Calculated properties

compound  case  method  remark  result
amorphous SiO2 of low density  one NO molecule, at one cell's bottleneck, in a ring of 8 Si and 8 O atoms, centred 2.39 Å from the nearest atom of the undisturbed glass, closest contact N to O 2.58 Å, at the transition state  r2SCAN+rVV10  the glass is a bond-switching model; the search can miss sites where the gas takes an electron or reacts  Bader charge q$_{mol}$ of the molecule -0.02 e; molecular spin population as a fraction of that of the isolated molecule 0.97; molecular bond length d 1.167 angstrom; maximum atomic displacement of the glass 0.33 angstrom; energy cost of deforming the glass 0.18 eV
amorphous Sc$_2$O$_3$ network  one H2 molecule, static, min.-energy site, 1 cell, d(center–nearest atom) = 2.07 Å in pristine glass, min. contact d(H···O) = 1.84 Å  r2SCAN+rVV10  a learned potential made the glass; for the intact gas, which may also react with the glass  Bader charge q$_{mol}$ of the molecule -0.03 e; molecular bond length d 0.763 angstrom; maximum atomic displacement of the glass 0.17 angstrom; energy cost of deforming the glass 0.07 eV
amorphous ZrSiO4  one N2 molecule, at one cell's lowest site, centred 2.61 Å from the nearest atom of the undisturbed glass, closest contact N to O 2.65 Å, at rest  r2SCAN+rVV10  a learned potential made the glass  Bader charge q$_{mol}$ of the molecule -0.01 e; molecular bond length d 1.112 angstrom; maximum atomic displacement of the glass 0.21 angstrom; energy cost of deforming the glass 0.06 eV
a-SiOₓ (x = 1.5, Si$_{44}$O$_{66}$ model)  one triplet O2 molecule, at one cell's bottleneck, in a ring of 7 Si and 7 O atoms, centred 2.32 Å from the nearest atom of the undisturbed glass, closest contact O to O 2.50 Å, at the transition state  r2SCAN+rVV10  the glass is a bond-switching model; the search can miss sites where the gas takes an electron or reacts  Bader charge q$_{mol}$ of the molecule -0.06 e; molecular spin population as a fraction of that of the isolated molecule 0.97; molecular bond length d 1.225 angstrom; maximum atomic displacement of the glass 0.33 angstrom; energy cost of deforming the glass 0.30 eV
amorphous SiBCN network in which 8% of the atoms are hydrogen (simulation cell Si$_{28}$B$_{24}$N$_{54}$C$_8$H$_{10}$)  one NO molecule, guest at the saddle point, in the migration bottleneck of one glass model, centred 1.73 Å from the nearest atom before gas insertion, tightest contact O to H 2.03 Å  r2SCAN+rVV10  the glass is a bond-switching model; the search can miss sites where the gas takes an electron or reacts; for the intact gas, which may also react with the glass; what the saddle joins is unconfirmed; the barrier is only a lower bound for its path; the top is approximate, as no saddle converged  Bader charge q$_{mol}$ of the molecule -0.13 e; molecular spin population as a fraction of that of the isolated molecule 0.90; molecular bond length d 1.169 angstrom; maximum atomic displacement of the glass 0.47 angstrom; energy cost of deforming the glass 0.16 eV
amorphous SnO2  one triplet O2 molecule, at one cell's lowest site, centred 1.83 Å from the nearest atom of the undisturbed glass, closest contact O to O 2.38 Å, at rest  r2SCAN+rVV10  a learned potential made the glass; the search can miss sites where the gas takes an electron or reacts  Bader charge q$_{mol}$ of the molecule -0.16 e; molecular spin population as a fraction of that of the isolated molecule 0.92; molecular bond length d 1.227 angstrom; maximum atomic displacement of the glass 0.57 angstrom; energy cost of deforming the glass 0.64 eV
amorphous TiO2  one triplet O2 molecule, at one cell's bottleneck, centred 1.35 Å from the nearest atom of the undisturbed glass, closest contact O to Ti 2.16 Å, at the transition state  r2SCAN+rVV10  a learned potential made the glass; bonds of the glass change; the search can miss sites where the gas takes an electron or reacts; what the saddle joins is unconfirmed; the gas is partly an ion, which semilocal DFT favours; some of the gas's spin passes to the glass; the barrier is only a lower bound for its path; a lower path may be missing; the top is approximate, as no saddle converged  Bader charge q$_{mol}$ of the molecule -0.49 e; molecular spin population as a fraction of that of the isolated molecule 0.69; molecular bond length d 1.310 angstrom; maximum atomic displacement of the glass 1.24 angstrom; energy cost of deforming the glass 2.48 eV